DFT results

## dissociative electron capture by gaseous IrHF₂ to give IrF₂ + H⁻
r2SCAN-D4//ωB97X-D3(BJ) results
remark: not checked against measurements
reaction threshold energy from thermochemistry at 0 K: 2.48 eV

## gas-phase ion-pair formation e⁻ + GaMe2(NEtMe) → GaMe2⁻ + NEtMe⁺ (rearranged) + e⁻
r2SCAN-D4//ωB97X-D3(BJ) results
remark: not checked against measurements
reaction threshold energy from thermochemistry at 0 K: 7.63 eV

## CH₃⁻ formation from OAc by gas-phase DEA with loss of neutral CO₂, parent molecule: the neutral radical of the acetato ligand
B2GP-PLYP-D3(BJ)//ωB97X-D3(BJ) results
remark: not checked against measurements
reaction threshold energy from thermochemistry at 0 K: -0.65 eV

## gas-phase dissociative ionization e⁻ + HfH(NMe2) → Hf(NMe2)⁺ + H + 2 e⁻
CCSD(T)//ωB97X-D3(BJ) results
remark: not checked against measurements; the spin-orbit correction may lower a closed shell slightly too much; spin-contaminated
reaction threshold energy from thermochemistry at 0 K: 8.88 eV

## the gas-phase dissociative ionization e⁻ + Mo(C4H6)(CO) → Mo(C4H6)⁺ + CO + 2 e⁻, ligand: butadiene
r2SCAN-D4//ωB97X-D3(BJ) results
remark: not checked against measurements
reaction threshold energy from thermochemistry at 0 K: 8.10 eV

## SnO + Cl⁺ + 2e⁻ channel in the electron ionization of gas-phase SnOCl
B2GP-PLYP-D3(BJ)//ωB97X-D3(BJ) results
remark: not checked against measurements
reaction threshold energy from thermochemistry at 0 K: 14.52 eV

## gas-phase dissociative ionization e⁻ + GeH(vinyl) → GeH⁺ + C2H3 + 2 e⁻
r2SCAN-D4//ωB97X-D3(BJ) results
remark: not checked against measurements
reaction threshold energy from thermochemistry at 0 K: 10.97 eV

## gas-phase dissociative electron attachment e⁻ + Co(CO)(NO)(SMe2) → Co(NO)(SMe2)⁻ + CO
PBE0-D3(BJ)//ωB97X-D3(BJ) results
remark: not checked against measurements
reaction threshold energy from thermochemistry at 0 K: 1.45 eV

## gas-phase ion-pair formation e⁻ + Si(iBu)Cl2 → Si(iBu)Cl⁺ + Cl⁻ + e⁻
r2SCAN-D4//ωB97X-D3(BJ) results
remark: not checked against measurements
reaction threshold energy from thermochemistry at 0 K: 7.91 eV

## gas-phase dissociative ionization e⁻ + SeMe2 → SeMe⁺ + CH3 + 2 e⁻
B2GP-PLYP-D3(BJ)//ωB97X-D3(BJ) results
remark: not checked against measurements
reaction threshold energy from thermochemistry at 0 K: 11.36 eV

## dissociative attachment of a free electron to BaI₂ (gas phase, products BaI⁻ and I)
r2SCAN-D4//ωB97X-D3(BJ) results
remark: not checked against measurements
reaction threshold energy from thermochemistry at 0 K: 2.91 eV

## gas-phase dissociative electron attachment e⁻ + InMe(NHMe) → In(NHMe) + CH3⁻
r2SCAN-D4//ωB97X-D3(BJ) results
remark: not checked against measurements
reaction threshold energy from thermochemistry at 0 K: 0.91 eV

## OH⁻ formation from SiH(OH)₃ by gas-phase DEA with loss of neutral SiH(OH)₂
PBE0-D3(BJ)//ωB97X-D3(BJ) results
remark: not checked against measurements
reaction threshold energy from thermochemistry at 0 K: 3.96 eV

## SiI₂⁺ formation from gas-phase SiHI₂ (e⁻ + SiHI₂ → SiI₂⁺ + H + 2e⁻)
CCSD(T)//ωB97X-D3(BJ) results
remark: not checked against measurements
reaction threshold energy from thermochemistry at 0 K: 10.78 eV

## dissociative ionization of gaseous Y(OH)₃ by electron impact to give Y(OH)₂ + OH⁺ + 2 e⁻
B2GP-PLYP-D3(BJ)//ωB97X-D3(BJ) results
remark: not checked against measurements
reaction threshold energy from thermochemistry at 0 K: 18.20 eV

## BH₂⁺ formation from gas-phase BH₂I (e⁻ + BH₂I → BH₂⁺ + I + 2e⁻)
CCSD(T)//ωB97X-D3(BJ) results
remark: not checked against measurements
reaction threshold energy from thermochemistry at 0 K: 11.87 eV

## dissociative ionization of gaseous TiCl(OH)₂ by electron impact to give TiCl(OH) + OH⁺ + 2 e⁻
PBE0-D3(BJ)//ωB97X-D3(BJ) results
remark: not checked against measurements
reaction threshold energy from thermochemistry at 0 K: 17.87 eV

## ionizing electron–molecule collision e + W(C₆H₆) → C₆H₆ + W⁺ + 2e in the gas phase
B2GP-PLYP-D3(BJ)//ωB97X-D3(BJ) results
remark: not checked against measurements; a ground state's spin is unsure
reaction threshold energy from thermochemistry at 0 K: 10.01 eV

## the gas-phase dissociative electron attachment e⁻ + FeH → Fe⁻ + H
CCSD(T)//ωB97X-D3(BJ) results
remark: not checked against measurements; spin-contaminated
reaction threshold energy from thermochemistry at 0 K: 1.85 eV

## the gas-phase dissociative ionization e⁻ + ZrMeCl → ZrMe + Cl⁺ + 2 e⁻
ωB97M-V//ωB97X-D3(BJ) results
remark: not checked against measurements; a ground state's spin is unsure
reaction threshold energy from thermochemistry at 0 K: 18.14 eV

## gas-phase dissociative ionization e⁻ + SbH2(NEtMe) → SbH2⁺ + NEtMe + 2 e⁻
B2GP-PLYP-D3(BJ)//ωB97X-D3(BJ) results
remark: not checked against measurements
reaction threshold energy from thermochemistry at 0 K: 10.64 eV

## OH⁻ formation from CuCl(OH) by gas-phase DEA with loss of neutral CuCl
r2SCAN-D4//ωB97X-D3(BJ) results
remark: not checked against measurements; the double hybrid and the other functionals disagree
reaction threshold energy from thermochemistry at 0 K: 1.43 eV

## gas-phase dissociative electron attachment e⁻ + P(OMe)2 → P(OMe)⁻ + OCH3
B2GP-PLYP-D3(BJ)//ωB97X-D3(BJ) results
remark: not checked against measurements
reaction threshold energy from thermochemistry at 0 K: 2.99 eV

## gas-phase ion-pair formation e⁻ + dmae → (CH3)2NCH2CH2⁺ (rearranged) + O⁻ + e⁻, parent molecule: 2-dimethylaminoethoxyl radical
CCSD(T)//ωB97X-D3(BJ) results
remark: not checked against measurements
reaction threshold energy from thermochemistry at 0 K: 7.20 eV